Simulation summary

## Cu3Au-type Ni3Sn
r2SCAN results
mean energy of a set of vacancies: 1.40 eV

## cubic CaLuIr4 [F-43m, #216]
r2SCAN results
mean energy of a set of vacancies: 1.78 eV

## orthorhombic CaAg2Bi2 [Cmcm, #63]
r2SCAN+rVV10 results
mean energy of a set of vacancies: 0.73 eV

## Zr5Sn4 [P63/mcm]
r2SCAN results
mean energy of a set of vacancies: 1.08 eV

## tetragonal LaNbSi [P4/nmm, #129]
r2SCAN results
mean energy of a set of vacancies: 2.59 eV

## monoclinic Fe5CoAl6 [P2/m, #10]
r2SCAN results
mean energy of a set of vacancies: 0.63 eV

## tetragonal TiMnIr2 [P4/mmm, #123]
r2SCAN results
mean energy of a set of vacancies: 2.21 eV

## MgTi4Co5 [R-3m]
r2SCAN+rVV10 results
mean energy of a set of vacancies: 1.90 eV